Computed values

## In2AlGaN4 in #82, 3/3 superlattice
PBE results
volume: 13 Å³ per atom

## HfTi in #187, 1/1 superlattice
RPBE results
volume: 21 Å³ per atom